Computed values

| Crystal | Space group | Functional | Remark | Result |
|---|---|---|---|---|
| Ni2SiP | P21/c | r²SCAN | - | average volume per atom 12.1 Å³/atom |
| PtZn5 | C2/m | r²SCAN | - | calculated E_g^SOC 0.00 eV |
| Sr2MgAl | P4/mmm | r²SCAN | - | Mg quadrupolar coupling constant C_Q (absolute value) 1.28 MHz; highest nuclear quadrupole resonance frequency of magnesium 0.384 MHz; principal EFG component V_zz at the Al site -0.94 ×10²¹ V/m²; electric field gradient asymmetry η at the aluminum nucleus 0.00; Al quadrupolar coupling constant C_Q (absolute value) 3.34 MHz; highest nuclear quadrupole resonance frequency of aluminum 1.00 MHz |
| Na2PdRh2Se6 | C2/m | r²SCAN | - | average volume per atom 22.3 Å³/atom |
| Cs3VBr6 | R-3c | HSE06 | - | maximum magnitude of the atomic-sphere moment μ(V) 1.85 Bohr magnetons |
| La3Zn2Si4 | C2/m | r²SCAN | - | reflectivity at 450 nm 40 %; reflectivity at 550 nm 46 %; reflectivity at 633 nm 51 %; reflectivity at 650 nm 52 % |
| TiZnGa | P-6m2 | r²SCAN | - | incompressibility 124 GPa |
| Ag6GeF12 | R-3 | HSE06 | - | maximum magnitude of the atomic-sphere moment μ(Ag) 0.22 Bohr magnetons |
| ScTiS | P4/nmm | r²SCAN | - | imaginary part of the interband dielectric function at 3 eV 13; imaginary part of the interband dielectric function at 5 eV 6.4 |
| NaPtUSe3 | Cmcm | HSE06 | - | calculated energy band gap 0.00 eV |
| Sc3CuGa3 | C2/m | r²SCAN | - | elastic stiffness C46 1.8 GPa |
| C9H12N2O4 | P21 | r²SCAN+rVV10 | - | calculated direct band gap 3.02 eV |
| TaMoRh6 | P4/mmm | r²SCAN | - | average atomic basin volume of tantalum from Bader analysis 12.2 Å^3; average atomic basin volume of molybdenum from Bader analysis 12.6 Å^3; average atomic basin volume of rhodium from Bader analysis 14.9 Å^3 |
| PbCuCmSe3 | Cmcm | HSE06 | - | calculated direct band gap 2.08 eV; calculated E_g^SOC 1.64 eV |
| KFeVS3 | P21/m | r²SCAN | - | maximum sphere-projected spin moment 3.06 Bohr magnetons |
| In2Ga3Bi | C2/m | r²SCAN | elastically unstable | mass density 7.00 g/cm^3 |